First-principles data

| compound | symmetry | case | functional | remark | result |
|---|---|---|---|---|---|
| SrCaPb2Te4 | No. 10 | neutral missing Te atom (next to 1 Ca, 3 Pb and 2 Sr), pure-element reservoirs, 32-atom supercell | DFT-r2SCAN | - | formation energy E_f 3.16 eV |
| Ba2CN2I2 | No. 12 | (010) surface plane, 9.5 Å slab | DFT-HSE06 | - | average nearest-neighbor distance 2.245 Å; geometric slab thickness excluding atomic radii 8.482 Å; shortest interatomic distance 1.222 Å |
| SnSiO4 | No. 65 | - | DFT (LDA) | - | calculated largest energy gap near the Fermi level 2.296 eV; calculated gap between the highest occupied and lowest unoccupied levels 2.296 eV |
| FeGa3 (iron trigallide) | No. 136 | substitutional Re impurity at the Fe site, 1 in every 8 substituted | DFT-r2SCAN | doubtful | cell spin magnetic moment 1 μB; largest local spin magnetic moment μ_spin 1.512 μB |